Calculated properties

r²SCAN gives RhPt (I41/amd) a reflectivity for light of wavelength 450 nm of 77 %, a reflectivity for light of wavelength 550 nm of 80 %, a reflectivity for light of wavelength 633 nm of 81 % and a reflectivity for light of wavelength 650 nm of 81 %. r2SCAN+rVV10 predicts that Ge<sub>2</sub>Te<sub>3</sub> (R-3m, No. 166) has a reflectivity for light of wavelength 450 nm of 55 %, a reflectivity for light of wavelength 550 nm of 41 %, a reflectivity for light of wavelength 633 nm of 43 % and a reflectivity for light of wavelength 650 nm of 43 %.